Simulation summary

r2SCAN predicts that Sc3CoPt (P-1) has an average QTAIM atomic volume of Sc of 11.8 Å^3, an average QTAIM atomic volume of Co of 23.1 Å^3 and an average QTAIM atomic volume of Pt of 33.4 Å^3.
r2SCAN + SOC predicts that monoclinic AgHgVO4 (silver mercury vanadium oxide) (C2, No. 5) has a VB spin splitting of 24 meV and an energy separation of the spin-split conduction bands of 0.00 meV.
r2SCAN predicts that PdZn2 (C2/c) has a CIE L* of 83, a CIELAB a* (+ red, − green) of -3, a CIELAB b* of 10 and a CIE 1976 a,b chroma of 10.
r2SCAN+rVV10 gives trigonal RbBaDyBr6 (rubidium barium dysprosium bromide) (P-31c, No. 163) a first-neighbor distance r(Dy–Br) of 2.79 Å, a first-neighbor distance r(Ba–Br) of 3.21 Å and a first-neighbor distance r(Rb–Br) of 3.38 Å.
r2SCAN gives tetragonal intermetallic Zr2Rh (I4/mmm, No. 139) an unscreened plasma energy of the conduction electrons of 4.11 eV, a smallest principal value of unscreened ħω_p of 3.60 eV, a lowest plasmon energy of 11.84 eV, a solar absorptance at zero transmittance of 39 %, a visible light transmission (VLT) through a 10 nm film of 17 % and a hyperbolic bandwidth of 0.00 eV.
r2SCAN + SOC gives PbCd2UO6 (R-3) a VB spin splitting of 0.00 meV, a linear spin-splitting coefficient for holes of 0.00 eV Å, an energy separation of the spin-split conduction bands of 0.00 meV and a CB spin-splitting coefficient α of 0.00 eV Å.
r2SCAN gives tetragonal intermetallic Sc5Rh4Pt (P4/mmm, No. 123) an electron occupation of the 3d subshell per scandium atom of 1.8, a Sc 3d-band center vs. E_F (occupied states) of -2.88 eV, an electron occupation of the 4d subshell per rhodium atom of 8.4, a Rh 4d-band center vs. E_F (occupied states) of -3.01 eV, an electron occupation of the 5d subshell per platinum atom of 9.0 and a Pt 5d-band center vs. E_F (occupied states) of -4.08 eV.
r2SCAN predicts that monoclinic Ca2O17P6 (P21, No. 4) has a conduction-band density-of-states effective mass of 0.58 m₀, a N_C (300 K) of 1.1e+19 per cm³, an energy distance from the lowest conduction band to the next of 0.28 eV, a hole effective mass of 9.2 m₀, a hole DOS effective mass of 8.9 m₀ and an effective density of states at the valence band edge at 300 K of 6.7e+20 per cm³.